First-principles data

HSE run on β-Ga2O3 [C2/m], Be on Ga's site next to S on O's site, charge 0, spin 1/2, on the Ga site with 4 O at a mean 1.84 Å and the O site with 3 Ga at a mean 1.91 Å, about Cs symmetry, nucleus: O with 1 Be at 1.61 Å and 2 Ga at 1.84 to 1.93 Å, 2.81 Å from the atom with the most spin, mean of 2 alike (remark: this charge is never the stable one) finished: p contribution to the site's PAW-sphere spin magnetisation = 0.040 electrons
HSE run on monoclinic hafnia [P2₁/c], rhodium-for-hafnium substitution, charge +2, spin 3/2, about C1 symmetry, nucleus: O with 3 Hf at 2.16 to 2.21 Å, 2.85 Å from the atom with the most spin (remark: a lower, rearranged state exists) finished: p contribution to the site's PAW-sphere spin magnetisation = 0.643 electrons
HSE run on h-boron nitride, magnesium-for-boron substitution, at the measured lattice, charge 0, spin 1/2, about C1 symmetry, nucleus: N with 2 B at 1.42 to 1.43 Å and 1 Mg at 1.99 Å, with the most spin finished: p contribution to the site's PAW-sphere spin magnetisation = 0.434 electrons
HSE run on HfSiO4 [I41/amd], Al on Si's site next to N on O's site, charge +1, spin 1/2, about C1 symmetry, nucleus: O with 1 N at 1.43 Å, 1 Si at 1.75 Å and 2 Hf at 2.42 to 2.43 Å, 1.43 Å from the atom with the most spin (remark: this charge is never the stable one) finished: p contribution to the site's PAW-sphere spin magnetisation = 0.030 electrons